Calculated properties

cubic SnV₆Ge (space group Pm3̄, No. 200)
functional: SevenNet-0 (machine-learned potential)
polycrystalline longitudinal sound velocity: 5.639 km/s
polycrystalline transverse sound velocity: 2.602 km/s
Debye temperature Θ_D from the average sound velocity: 358.5 K

cubic Sb (space group Pm3̄m, No. 221)
functional: MACE-MPA-0 (machine-learned potential)
polycrystalline longitudinal sound velocity: 3.418 km/s
polycrystalline transverse sound velocity: 1.895 km/s
Debye temperature Θ_D from the average sound velocity: 202.3 K
observed: Sb (R-3m): transverse speed of sound 1800 m/s (295 K); Sb (rhombohedral, R-3m): Debye temperature 211 K; Sb (α-As type, R-3m): longitudinal speed of sound 3140 m/s